Computed values

1. AsMn2O6P (space group Pnma, #62): HSE06 hybrid DFT lowering of the HSE06 energy gap when all spins are set parallel 0.16 eV, E_g (HSE06, FM) 3.62 eV
2. BiTiRuO6 (space group P312): HSE06 hybrid DFT lowering of the HSE06 energy gap when all spins are set parallel 0.46 eV, E_g (HSE06, FM) 1.00 eV